LC-ωPBE-D3(BJ)/SMD//B3LYP-D4 gives aqueous-phase scission of the Si-N linkage of the cluster Si(OH)3-N(SiH3)2 (model for Si3N4) by H2O2, keeping the O-O bond of H2O2 unbroken (3 further explicit waters, etchant at 1 mol/L, associative path) (remark: this method missed its lab check; ωB97M-V's Si-N barriers are far below those from measured etch rates) a Gibbs energy of activation at 25 °C taken as the largest increase from the reactants or any preceding minimum of 101.7 kJ/mol and a log₁₀(k_TST/s⁻¹) per bond (25 °C, [etchant] = 1 M) of -5.0.
PBE0-D3(BJ)/SMD//B3LYP-D4 gives Si-H scission by NH2O⁻ (aq., Si(OSiH3)(SiH3)2-H cluster for native Si oxide) (3 further explicit waters, etchant at 1 mol/L, an alternative to the lowest path found, associative path) (remark: this method missed its lab check) a Gibbs energy of activation at 25 °C taken as the largest increase from the reactants or any preceding minimum of 64.0 kJ/mol.
PBE0-D3(BJ)/SMD//B3LYP-D4 predicts that the Si–N bond-breaking reaction between H2F3⁻ and a cluster mimicking silicon nitride (Si(NH2)2(OH)-N(SiH3)2) under aqueous conditions (3 further explicit waters, etchant at 1 mol/L, an alternative to the lowest path found, associative path) (remark: this method missed its lab check; the vibrations don't confirm a saddle; ωB97M-V's Si-N barriers are far below those from measured etch rates) has a Gibbs energy of activation at 25 °C taken as the largest increase from the reactants or any preceding minimum of 76.9 kJ/mol.
LC-ωPBE-D3(BJ)/SMD//B3LYP-D4 predicts that the aqueous cleavage of the Si-O bond of Si(OSiH3)3-OSiH3 (a cluster model of SiO2) by H2F3⁻ (3 further explicit waters, etchant at 1 mol/L, associative path) (remark: this method missed its lab check) has a Gibbs energy of activation at 25 °C taken as the largest increase from the reactants or any preceding minimum of 62.0 kJ/mol and a log₁₀(k_TST/s⁻¹) per bond (25 °C, [etchant] = 1 M) of 1.9.
PBE0-D3(BJ)/SMD//B3LYP-D4 gives the aqueous oxidation of the Ge-Ge bond of GeH2-Ge on an edge of a ten-atom cage cut from germanium and capped with H, as on a (100) face (a cluster model of germanium) by H2O2 (3 further explicit waters, etchant at 1 mol/L, one-step oxidation) (remark: this method missed its lab check; B3LYP-D4 and ωB97M-V disagree, so the saddle may be misplaced; ωB97M-V's barriers for Ge and SiGe are far above those from measured etch rates) a Gibbs energy of activation at 25 °C taken as the largest increase from the reactants or any preceding minimum of 148.2 kJ/mol and a log₁₀(k_TST/s⁻¹) per bond (25 °C, [etchant] = 1 M) of -13.2.
r2SCAN-D4/SMD//B3LYP-D4 predicts that the reaction in which H2O2 in water oxidizes the germanium–silicon bond of the SiGe model cluster GeH2F-SiH3 (3 further explicit waters, etchant at 1 mol/L, multistep oxidation) (remark: this method missed its lab check; another saddle is lower in this method; ωB97M-V's barriers for Ge and SiGe are far above those from measured etch rates) has a Gibbs energy of activation at 25 °C taken as the largest increase from the reactants or any preceding minimum of 76.5 kJ/mol and a log₁₀(k_TST/s⁻¹) per bond (25 °C, [etchant] = 1 M) of -0.6.
ωB97M-V/C-PCM//B3LYP-D4 gives the aqueous reaction Si(NH2)(OH)2-NH2 + HF + HCl (Si–N cleavage, silicon nitride cluster model) (3 further explicit waters, etchant at 1 mol/L, its parts already together, a second alternative to the lowest path found, associative path) (remark: this method missed its lab check; ωB97M-V's Si-N barriers are far below those from measured etch rates) a Gibbs energy of activation at 25 °C taken as the largest increase from the reactants or any preceding minimum of 47.2 kJ/mol.
r2SCAN-D4/SMD//B3LYP-D4 predicts that wet etching of the Si-O bond of SiF3-OAl(OH)3⁻ by HF (cluster model of a silicate of Al) (3 further explicit waters, etchant at 1 mol/L, an alternative to the lowest path found, associative path) (remark: this method missed its lab check; the metal has fewer neighbors than in many solids, so may react far more easily than its film; the metal may hold too few waters; forms with a further bridge, which can be much lower, were left out) has a Gibbs energy of activation at 25 °C taken as the largest increase from the reactants or any preceding minimum of 34.6 kJ/mol.